DFT results

compound & symmetry & case & method & result & expt. \\
\hline
trigonal tellurium (0001) & P3_121 & 15.9 Å thin film & GGA-PBEsol & work function 4.46 eV & Te (P3121): work function 4.73 eV (thermal work function) \\
YNiO3 & Pnma & - & r²SCAN & theoretical gap between filled and empty levels 0.000 eV & - \\
Zr4Al2CN & P-3m1 & Vac_N^×, simulation box of 32 atoms & GGA-PBEsol & density of states within about 0.4 eV of the Fermi level 0.504 states/eV per atom & - \\
zinc-blende tin carbide (110) & - & H-passivated thin film, t = 8.9 Å & GGA-PBE & electron affinity 2.61 eV & - \\